Simulation summary

LaBiIn$_{2}$O$_{6}$ in P$\bar{3}$m1 (-0.8% (0001) biaxial strain) was studied in DFT (PBEsol), where its strain perpendicular to the (0001) plane equals 0.999 %.

Within DFT (PBE), Cd3Be3SSe5 in P3m1 (-4.5% biaxial strain in the (0001) plane) is found to have a strain perpendicular to the (0001) plane of 2.360 %.

ordered In$_{0.5}$Al$_{1.5}$O$_{3}$ in R32 (+2% (0001) biaxial strain) was studied in DFT (PBEsol), where its strain perpendicular to the (0001) plane equals -1.206 %.

Within DFT (PBE), In$_{2}$GaAlO$_{4}$ in P$\bar{3}$1m (-1% (0001) biaxial strain) is found to have a strain perpendicular to the (0001) plane of 0.213 %.

CoNi2Cu2 in R3m (-0.75% biaxial strain in the (0001) plane) was studied in DFT (r2SCAN), where its strain perpendicular to the (0001) plane equals 0.452 %.

Zr2TaNb2N5 in R3m (-2.25% biaxial strain in the (0001) plane) was studied in DFT (PBEsol), where its strain perpendicular to the (0001) plane equals 2.595 %.

Within DFT (PBEsol), K4HgCS in R3m (+2% biaxial strain in the (0001) plane) is found to have a strain perpendicular to the (0001) plane of -0.776 %.

Within DFT (LDA), NbTi$_{3}$C$_{4}$ in R$\bar{3}$m (+2% (0001) biaxial strain) is found to have a strain perpendicular to the (0001) plane of -1.235 %.